First-principles data

## Al-doped CdTe (F-43m, 4.5×10²⁰ cm⁻³, 3.12% of Cd sites substituted), ordered neutral dopants, r2SCAN+rVV10 lattice parameters of the pristine host, spin-orbit coupling neglected
LAK on r2SCAN geometries results
remark: the same calculation in HSE06 missed its lab check
calculated band gap change of the undoped host at the same electron concentration in a jellium background: -0.004 eV